Simulation summary

Crystal; Space group; Method; Electron band mass [mₑ]
Ba₃(PO₄)₂; P2₁/c, no. 14; DFT-r2SCAN; 0.59